thermal ALD of Mo5Si3 on Si-terminated Mo5Si3(110) from Mo((CH3)3CN)2(N(CH3)2)2, then SiH4, then H2 (doses: 10 Pa for 2 s then 100 Pa for 10 s then 100 Pa for 10 s, with 5 s purges) was studied in a mean-field microkinetic model on rev-vdW-DF2 (worse than guessing on published processes) (remark: this model missed its lab check; growth from the precursor alone may be false; the model has no sink for the precursor's carbon, so any that stays limits growth; saturation is unsure, as dense layers rebuild the surface; no growth of Mo5Si3, with solid Si3N4 favoured; that may be false, as this functional puts deposition too far uphill), where its net growth per cycle of molybdenum at a deposition temperature of 100 °C equals 0.00 atoms/nm², its net growth per cycle of silicon at a deposition temperature of 100 °C equals 0.00 atoms/nm², its net growth per cycle of molybdenum at a deposition temperature of 200 °C equals 0.015 atoms/nm², its net growth per cycle of silicon at a deposition temperature of 200 °C equals 0.029 atoms/nm², its net growth per cycle of molybdenum at a deposition temperature of 400 °C equals 0.015 atoms/nm² and its net growth per cycle of silicon at a deposition temperature of 400 °C equals 0.029 atoms/nm².
Within a mean-field microkinetic model on r2SCAN+rVV10//rev-vdW-DF2 (worse than guessing on published processes), Mo growth on Mo(111) by thermal ALD, half-cycle A: Mo(CO)6, half-cycle B: O2 (doses: 10 Pa for 2 s then 100 Pa for 10 s, with 5 s purges) (remark: this model missed its lab check; the model has no sink for the precursor's carbon, so any that stays limits growth; saturation is unsure, as dense layers rebuild the surface; self-limited growth, with solid MoO2 favoured) is found to have a net growth per cycle of molybdenum at a deposition temperature of 100 °C of 3.1 atoms/nm².